Calculated properties

[a photodiode's simulation (drift-diffusion, with HSE06's gap and AMSET on r2SCAN's bands)] LaPtBr [P2_13, no. 198], wavelength: 530, thickness: 600, diameter: 10, bias: 0.5, gap: HSE06, bands: semilocal: quantum efficiency at 530 nm = 0.00 %, bandwidth-efficiency product = 0.00 GHz